Computed values

CdBe7S5Se3 in P3m1 by GAM => E_form -0.33 eV atom⁻¹
KNO2 in Cm by MACE-MPA-0 (machine-learned potential) => E_form -1.11 eV atom⁻¹; vs lab value: formation enthalpy -370.2 kJ/mol, or -0.9592 eV/atom (monoclinic, 298 K)
In2AlP2As in P3m1, -4.5% biaxial strain in the (0001) plane by LDA => calculated lowest direct band-gap energy E_dir 0.729 eV
TaIrPtZn in I-4m2 by PET-OMat-S (machine-learned potential) => elastic stiffness constant C44 96.15 GPa, polycrystalline Poisson's ratio ν (Hill average) 0.331, vL (polycrystal) 4.515 km/s, shear sound speed (polycrystalline) 2.271 km/s, θD^el 305.3 K
Ir2CuZn in P4mm, -1.5% [100] uniaxial strain by HSE06 (remark: without LO-TO splitting) => highest optical phonon frequency at Γ 223 cm⁻¹
Ga5AsSb4 in I-4m2 by PET-MAD-S 1.6 (machine-learned potential) => cell volume per atom 27.6 Å³/atom
Ti2N in P-3m1 by PBEsol+DMFT => highest long-lived on-site d-electron moment in the paramagnetic (PM) phase 0.145 μ_B, largest instantaneous d-shell moment m_inst 1.540 μ_B, quasiparticle mass renormalization 1.190
Cu2PbTe3 in Imm2 by r²SCAN => N(E) within ~0.2 eV of EF 0.535 states/eV per atom
CoW in Pm-3m by WC (remark: not the ground state) => net magnetic moment μ 0.85 Bohr magnetons per atom
Ga7P3AsSb3 in R3m by r²SCAN => E_form -0.31 eV atom⁻¹
HgCd3O4 in Pmmm by BEEF-vdW => cell volume per atom 14.3 Å³/atom
LiScSn2O6 in R3, +2.4% uniaxial strain along [0001] by r²SCAN => cell volume per atom 11.6 Å³/atom
Sr2Fe2OS2Cl2 in I4/mmm, +1% [001] uniaxial strain by PBEsol (remark: without LO-TO splitting) => highest optical phonon frequency at Γ 359 cm⁻¹
RbLi2F3 in I4/mmm by PBEsol => isotropic shear modulus μ (Hill approximation) 19.40 GPa, VRH Young's modulus 51.57 GPa, polycrystalline Poisson's ratio ν (Hill average) 0.329
CdPb2HgSTe3 in Pm by HSE06 => E_form -0.37 eV atom⁻¹
Sr4CdPbP2As2 in Pm by optB88-vdW (remark: doubtful) => conduction-band effective mass 0.25 m_0
Ca2TiPbO6 in Fm-3m by r²SCAN => crystal density 5.517 g/cm^3, ⟨dNN⟩ 2.125 Å, lattice parameter a 8.037 Å, avg. NN distance at the Ca site (12 neighbors) 2.843 Å
SnSe in P63mc, constrained to the GeSe lattice by rVV10 => minimum optical phonon frequency ω_min at the Γ point (imaginary modes negative) 33.19 cm⁻¹
HfSi2C3 in P3m1 by LAK => conduction-band effective mass 2.09 m_0
CaGa2SiP3N in Cm by r²SCAN => E_form -0.58 eV atom⁻¹
Ba2SnS4 in Ama2 by BEEF-vdW => E_form -1.57 eV atom⁻¹
BAsO4 in F-43m by PBEsol (remark: doubtful: two programs disagree under PBEsol) => calculated lowest direct band-gap energy E_dir 3.514 eV
Cr3CoSn2 in P4mm by LDA (remark: doubtful) => cell volume per atom 13.5 Å³/atom
In2AlGaSe4 in P1, +1.6% biaxial strain in the (001) plane by r²SCAN (remark: doubtful: this method may have relaxed the cell to another structure than the given one) => calculated lowest direct band-gap energy E_dir 1.554 eV